Calculated properties

[PBEsol] Li4Au2InSn (R3m): mass density = 8.200 g cm⁻³, average distance from each atom to its closest neighbor = 2.777 Å, a = 4.543 Å, unit cell dimension c = 22.27 Å, In-site bond length averaged over the 14 nearest neighbours = 2.970 Å